First-principles data

At the GGA-PBEsol level, the (10-10) surface of Pb6Se5Te (P-3m1) (3.8 Å film) shows an ionization potential of 4.5 eV. According to r2SCAN meta-GGA, monoclinic Nb$_3$KO$_8$ (P2$_1$/m, monoclinic) has a lattice constant a of 3.797 Å, a lattice constant b of 8.956 Å and a lattice constant c of 10.84 Å.